Formula	Symmetry	Method	Calculated VBM–CBM gap [eV]
SnPb4SeTe4	R3m, no. 160	r²SCAN0	1.35